Simulation summary

* MgSiSb2 in Pna2_1: PBE+D3(BJ) enthalpy of formation 0.0 eV/atom
* PdPtSi2 in Pmc2_1: MACE-MPA-0 (machine-learned potential) enthalpy of formation -0.6 eV/atom